Computed values

LDA on r2SCAN+rVV10 geometries run on unsupported 6-cation-layer ZrO2 (100) slab cleaved from the monoclinic P21/c phase, adsorbate density 2 HF/28 Å² on each face (remark: not checked against measurements; sensitive to the arrangement of H) finished: absolute difference in E_vac between the top and bottom surfaces = 0.00 eV
r2SCAN+rVV10 run on unsupported 5-cation-layer HfO2 (-111) slab cleaved from the monoclinic P21/c phase, adsorbate density 1 HF/44 Å² on each face (remark: not checked against measurements; sensitive to the arrangement of H) finished: absolute difference in E_vac between the top and bottom surfaces = 0.72 eV, change in ionization potential relative to the bare film (from the bulk VBM, averaged over both surfaces) = -0.05 eV